{"formula": "adsorbed BH2Cl on W(110)", "xc": "rev-vdW-DF2", "d_min(B–W), adsorbate B to surface W [Å]": 2.28, "d_min(H–W), adsorbate H to surface W [Å]": 1.96, "d_min(Cl–W), adsorbate Cl to surface W [Å]": 2.55, "r_max(B–H), adsorbate-internal bonds [Å]": 1.29, "intra-adsorbate B–Cl bond length [Å]": 1.89}